## post-reactive complex in the gas-phase reaction of PtF5I with HI to give PtF4I2 and HF, triplet
ωB97X-D3(BJ) results
r(H–F) for the bond made in the reaction: 1.00 Å
bond order (Mayer) of the H–F bond formed on going from reactants to products: 0.77

## first-order saddle point on the gas-phase protolysis pathway from SiF4 + CH3SH to SiF3SCH3 + HF, singlet path
ωB97X-D3(BJ) results
H···F separation in the nascent bond: 1.21 Å
H–F Mayer bond order (forming bond): 0.37